Crystal & Symmetry & Case & Theory & Result \\
\hline
K2PtC2 & P-3m1 & P substituting for C, 1 in 12 & DFT-r2SCAN & lattice constant a 5.176 Å; lattice constant c 5.306 Å; mean distance from the doped site to its nearest neighbour 1.591 Å; change in volume per atom 3.929 % \\
S$_3$Sb$_4$SeTe$_2$ & Pm & - & PBE+D3(BJ) & formation energy -0.21 eV per atom \\